DFT results

DFT-HSE06 predicts that CuMgK2H5 (space group Cmc2_1, orthorhombic) has a calculated smallest direct gap of 3.80 eV and a calculated energy gap including spin-orbit interaction of 3.42 eV. r2SCAN+rVV10 gives TcCs2I5Cl (space group I4mm, tetragonal) a net spin moment of 0.00 μB per atom. r2SCAN+U predicts that PdCuPbF6 (space group C2, monoclinic) has an opposite-spin valence band edge below the VBM of 0.01 eV and a CBM offset between the two spin channels of 0.31 eV. DFT-r2SCAN predicts that GaMn3Cr2 (space group P4/mmm, tetragonal) has a wavelength of the reflectance dip of 510 nm and a reflectance at the dip of 42 %.